formula, method, remark, activation barrier from the separately adsorbed reactants [eV]
AlH(CH₃)₂ + TiCl₄ → AlH(CH₃)₂Cl + TiCl₃ reaction with all species adsorbed on Al-terminated Al₃Ti(110), r2SCAN+rVV10//rev-vdW-DF2, the same calculation in rev-vdW-DF2 missed its lab check; may include the slab's own magnetism; the program warned about an electronic state, 0.50
elementary step *Al(CH₃)₃I + *MoO₂I → *Al(CH₃)₂I + *MoO₂(CH₃)I on the Mo(110) surface, optB88-vdW//rev-vdW-DF2, "the same calculation in rev-vdW-DF2 missed its lab check; an adsorbate has partly split; a pose with a barely broken bond is lower; a bond is so stretched that an adsorbate may be little more than its pieces; close to its periodic image, so may depend on the cell's size; the path may rise further; the barrier may be far too high, as the path may not begin at the reactant's lowest pose; only an estimate, as no saddle converged; a reactant or product has no intact minimum", 0.32